Calculated properties

Ba2AgZn4In3 (space group No. 115); r²SCAN; barium 5d density of states at the Fermi energy per eV per barium atom 0.60; silver 4d density of states at the Fermi energy per eV per silver atom 0.035; zinc 3d density of states at the Fermi energy per eV per zinc atom 0.008; indium 5s density of states at the Fermi energy per eV per indium atom 0.034; indium 5p density of states at the Fermi energy per eV per indium atom 0.59
TiMo7 (space group R-3m); r²SCAN; titanium 3d density of states at the Fermi energy per eV per titanium atom 0.46; molybdenum 4d density of states at the Fermi energy per eV per molybdenum atom 0.39
Ba2Au3Zn4Sn (space group No. 115); r²SCAN; barium 5d density of states at the Fermi energy per eV per barium atom 0.92; gold 5d density of states at the Fermi energy per eV per gold atom 0.067; zinc 3d density of states at the Fermi energy per eV per zinc atom 0.007; tin 5s density of states at the Fermi energy per eV per tin atom 0.047; tin 5p density of states at the Fermi energy per eV per tin atom 0.60
Mn2WAl (space group No. 225); r²SCAN; manganese 3d density of states at the Fermi energy per eV per manganese atom 0.35; tungsten 5d density of states at the Fermi energy per eV per tungsten atom 0.42; aluminum 3p density of states at the Fermi energy per eV per aluminum atom 0.15
EuRh(PO4)2 (space group No. 12); r²SCAN; europium 5d density of states at the Fermi energy per eV per europium atom 0.011; europium 4f density of states at the Fermi energy per eV per europium atom 4.27; rhodium 4d density of states at the Fermi energy per eV per rhodium atom 1.08; phosphorus 3p density of states at the Fermi energy per eV per phosphorus atom 0.011; oxygen 2p density of states at the Fermi energy per eV per oxygen atom 0.14
Sc4MgAg (space group No. 123); r²SCAN; scandium 3d density of states at the Fermi energy per eV per scandium atom 0.75; silver 4d density of states at the Fermi energy per eV per silver atom 0.052
Ba5RhAu2O (space group No. 36); r²SCAN; barium 5d density of states at the Fermi energy per eV per barium atom 0.59; rhodium 4d density of states at the Fermi energy per eV per rhodium atom 0.16; gold 5d density of states at the Fermi energy per eV per gold atom 0.024; oxygen 2p density of states at the Fermi energy per eV per oxygen atom 0.073
ZrCo6Ga6 (space group Immm); r²SCAN; zirconium 4d density of states at the Fermi energy per eV per zirconium atom 0.41; cobalt 3d density of states at the Fermi energy per eV per cobalt atom 0.36; gallium 4s density of states at the Fermi energy per eV per gallium atom 0.011; gallium 4p density of states at the Fermi energy per eV per gallium atom 0.078